Calculated properties

YSc4N5 [R-3m, no. 166], C substitutional on N (CN) (site 2 of 3), 1 out of 15 by DFT (PBEsol) (remark: doubtful) => net spin moment of the cell 0.171 μB, largest spin moment on one atom 0.065 μB
Cd2Cl3Br [P3m1, no. 156], Se substitutional on Br (SeBr), 1 out of 4 by DFT-LDA (remark: doubtful: the moment doesn't fit the electron count, so bands are partly filled on this k-mesh) => net spin moment of the cell 0.780 μB, largest spin moment on one atom 0.297 μB
Ga4P3As [P3m1], Ge substituting for As, 1 in 4 by WC (remark: doubtful: the moment doesn't fit the electron count, so bands are partly filled on this k-mesh) => net spin moment of the cell 0.553 μB, largest spin moment on one atom 0.054 μB
NbV2MoO6 [R3, no. 146], Zr substitutional on Nb (Zr(Nb)), 1 out of 4 by r2SCAN+rVV10 (remark: doubtful: the moment doesn't fit the electron count, so bands are partly filled on this k-mesh) => net spin moment of the cell 13.27 μB, largest spin moment on one atom 1.969 μB
AlVC2 [P63mc, no. 186], neutral vanadium vacancy (Vac(V)), 32-site supercell by DFT (PBEsol) (remark: doubtful) => net spin moment of the cell 0.182 μB, largest spin moment on one atom 0.021 μB
TiSnSe4 [P3m1], neutral Sn interstitial, 24-atom cell by DFT-LDA (remark: doubtful) => net spin moment of the cell 0.001 μB
Mg4GeSnO8 [P3m1], Ag substituting for Mg (site 2 of 2), 1 in 8 by PBEsol+D3(BJ) => net spin moment of the cell 1 μB, largest spin moment on one atom 0.445 μB
ilmenite-type ZnGeO3, neutral Zn vacancy (VZn), 40-site supercell by PBE+U => net spin moment of the cell 1.996 μB, largest spin moment on one atom 0.159 μB
Mg3Al2N4 [C2/c, no. 15], neutral Mg vacancy (VMg) (6-fold site), 36-site supercell by DFT (PBEsol) (remark: doubtful: the moment doesn't fit the electron count, so bands are partly filled on this k-mesh) => net spin moment of the cell 0.701 μB, largest spin moment on one atom 0.084 μB
Al3BP4 [Cm, no. 8], neutral Al vacancy (VAl) (site 2 of 3), 32-site supercell by DFT (PBE) (remark: doubtful: the cell, or its vacuum, may be too small for this result) => net spin moment of the cell 0.969 μB, largest spin moment on one atom 0.172 μB
NaLiGe2Si2N6 [Cm, no. 8], C substitutional on N (CN) (next to 2 Ge), dopant: C, 5.56% by DFT (PBEsol) => net spin moment of the cell 1 μB, largest spin moment on one atom 0.233 μB
MnSeO4 [Cmcm, no. 63], neutral Mn vacancy (VMn), 36-site supercell by RPBE (remark: not the ground state) => net spin moment of the cell 23 μB, largest spin moment on one atom 4.242 μB
AlBNP [P3m1, no. 156], neutral N vacancy (VN), (0001) biaxial strain ε = -1% (indexed on the ordered crystal's axes), 36 atoms per cell by DFT (PBEsol) (remark: doubtful) => net spin moment of the cell 0.104 μB, largest spin moment on one atom 0.012 μB
Zn2SnGeO6 [R3, no. 146], neutral Zn antisite on the Ge site (ZnGe), 40-site supercell by DFT (PBE) => net spin moment of the cell 1.997 μB, largest spin moment on one atom 0.144 μB
GaAl2P3 [P3m1], Si substituting for P (next to 1 Al and 3 Ga), 16.7% Si by r2SCAN meta-GGA (remark: doubtful) => net spin moment of the cell 0.306 μB, largest spin moment on one atom 0.084 μB
In2Ga3AlAs6 [P3m1, no. 156], Hg substitutional on Al (HgAl), 1 out of 4 by DFT (PBE) (remark: doubtful: the moment doesn't fit the electron count, so bands are partly filled on this k-mesh) => net spin moment of the cell 0.775 μB, largest spin moment on one atom 0.059 μB
VNbO4 [I41md, no. 109], W substitutional on Nb (W(Nb)), dopant: W, 25% by HSE06 hybrid DFT => net spin moment of the cell 9 μB, largest spin moment on one atom 1.629 μB
3R-ZnIn2S4, Sn substitutional on In (SnIn) (6-fold site), dopant: Sn, 12.5% by DFT-LDA (remark: doubtful: the moment doesn't fit the electron count, so bands are partly filled on this k-mesh) => net spin moment of the cell 0.630 μB, largest spin moment on one atom 0.165 μB
GeSi5N8 [Pm, no. 6], Al substitutional on Si (AlSi) (site 4 of 5), 1 out of 10 by HSE06 hybrid DFT (remark: doubtful: the k-mesh, or the interpolation on it, may be too coarse) => net spin moment of the cell 0.999 μB
ZrSiC2 [P3m1], Ta substituting for Zr (site 1 of 2), 1 in 8 by DFT-LDA (remark: doubtful) => net spin moment of the cell 0.457 μB, largest spin moment on one atom 0.024 μB
HfZrSi2O8 [I-4m2], neutral Si vacancy (site 2 of 2), 36-atom cell by DFT (PBE) => net spin moment of the cell 4 μB, largest spin moment on one atom 0.699 μB
GaAlP2 [P-4m2, no. 115], neutral P vacancy (VP), 32-site supercell by DFT (PBE) (remark: doubtful) => net spin moment of the cell 0.448 μB, largest spin moment on one atom 0.045 μB
MgCoGeO4 [Imma], neutral O vacancy (next to 1 Co, 1 Ge and 2 Mg), 28-atom cell by BLYP => net spin moment of the cell 0.000 μB, largest spin moment on one atom 2.532 μB
orthorhombic PbHfO3 [Pbam, no. 55], neutral Pb vacancy (VPb) (8-fold site), 40-site supercell by DFT (PBEsol) (remark: doubtful: the moment doesn't fit the electron count, so bands are partly filled on this k-mesh) => net spin moment of the cell 0.651 μB, largest spin moment on one atom 0.061 μB
LuAlO3 [R3c, no. 161], neutral Al vacancy (VAl), 40-site supercell by DFT (PBEsol) => net spin moment of the cell 2.999 μB, largest spin moment on one atom 0.358 μB
SnSiO4 [Cmmm, no. 65], N substitutional on O (NO) (4-fold site), dopant: N, 12.5% by DFT (PBEsol) => net spin moment of the cell 1 μB, largest spin moment on one atom 0.621 μB
Ba2SrTi3O9 [Pm, no. 6], neutral Ti antisite on the Ba site (TiBa) (site 2 of 2), 30-site supercell by r2SCAN+D3(BJ)-ATM (remark: doubtful: the moment doesn't fit the electron count, so bands are partly filled on this k-mesh) => net spin moment of the cell 1.875 μB, largest spin moment on one atom 0.785 μB
Mo2STe3 [P3m1, no. 156], Sb substitutional on Te (SbTe) (site 3 of 3), dopant: Sb, 16.7% by PW91 (remark: doubtful) => net spin moment of the cell 0.001 μB, largest spin moment on one atom 0.001 μB
Ti2Pt2GeSi [R3m], V substituting for Ti (10-fold site), under -0.8% of biaxial strain in the (0001) plane ({111} on the underlying cubic axes), 1 in 8 by DFT (PBE) => net spin moment of the cell 1 μB, largest spin moment on one atom 1.105 μB
ScInGaN3 [P3m1, no. 156], Zn substitutional on Ga (ZnGa), 1 out of 4 by HSE06 hybrid DFT (remark: doubtful) => net spin moment of the cell 0.999 μB
Al4As3Sb [Cm], neutral Al vacancy (site 4 of 4), under +1.2% of biaxial strain in the (10-10) plane (on the ordered crystal's own axes), 32-atom cell by r2SCAN+rVV10 (remark: doubtful: the moment doesn't fit the electron count, so bands are partly filled on this k-mesh) => net spin moment of the cell 0.778 μB, largest spin moment on one atom 0.108 μB
NaAuF4 [I4/mcm, no. 140], neutral Au vacancy (VAu), 24-site supercell by DFT (PBE) (remark: doubtful) => net spin moment of the cell 1 μB